- Pd3Te2(0001) (No. 155), film 7.9 angstroms in thickness: r2SCAN+rVV10 E_vac − EF 5.23 eV
- SrRhGeSi2 (I4mm), neutral Sr vacancy, 25-atom cell: MGGAC density of states N(E) averaged over approximately EF ± 0.4 eV 0.396 states/eV per atom
- AgCu3Ge4P4S4 (No. 160): HSE06 (remark: doubtful: it includes the strain energy of another functional's geometry) formation energy per atom -0.25 eV/atom
- BiCoLa2Ca (No. 123), neutral bismuth interstitial, 30-atom cell, chemical potentials of the pure elements: r²SCAN defect formation enthalpy ΔHf 1.66 eV
- Al2FeCrMg2O8 (No. 44): r²SCAN (remark: not the ground state) net spin moment 0.57 Bohr magnetons per atom
- Y4InS3 (I4/mmm): LDA formation energy per atom -1.82 eV/atom
- CuPt2Y (No. 123), silver atom occupying a platinum lattice site, 1-in-16 replacement: HSE06 density of states N(E) averaged over approximately EF ± 0.4 eV 0.174 states/eV per atom
- Pb8S4Se3Te (No. 2), neutral selenium vacancy (site 2 of 2), 32-atom cell, chemical potentials of the pure elements: HSE06 (remark: doubtful: it includes the strain energy of another functional's geometry) defect formation enthalpy ΔHf 2.54 eV
- Ir2MoTi3 (No. 65): r²SCAN V/N 15.0 Å^3/atom
- NiSc7Cl12 (No. 148), calcium atom occupying a scandium lattice site (next to 6 Cl), 1-in-14 replacement: r2SCAN+rVV10 (remark: doubtful: it includes the strain energy of another functional's geometry) substitution energy E_sub -1.49 eV
- InAl2Ga3Sb3As3 (No. 1): r2SCAN0 (remark: doubtful: it includes the strain energy of another functional's geometry) excess enthalpy over a mechanical mixture of Pmm2 GaInSbAs and Pmm2 GaAlSbAs 0.460 meV atom⁻¹
- TiHf3O8 (No. 71): r2SCAN+D3(BJ) V/N 11.9 Å^3/atom
- SnHfO4 (No. 119), neutral oxygen vacancy (next to 1 Hf and 2 Sn), 30-atom cell, chemical potentials of the pure elements: HSE06 (remark: doubtful: it includes the strain energy of another functional's geometry) defect formation enthalpy ΔHf 4.72 eV
- SnGeSe3 (No. 14), neutral germanium vacancy, 40-atom cell, chemical potentials of the pure elements: r2SCAN+rVV10 defect formation enthalpy ΔHf 2.31 eV
- kagome-staircase V2Ni3O8, iron atom occupying a nickel lattice site (site 2 of 2), 1-in-6 replacement: r2SCAN+rVV10 cell spin magnetic moment 14 Bohr magnetons, maximum local spin moment 3.556 Bohr magnetons
- Ga3In3PSb5 (No. 25), neutral indium vacancy (next to 4 Sb), 24-atom supercell: r²SCAN density of states N(E) averaged over approximately EF ± 0.4 eV 0.330 states/eV per atom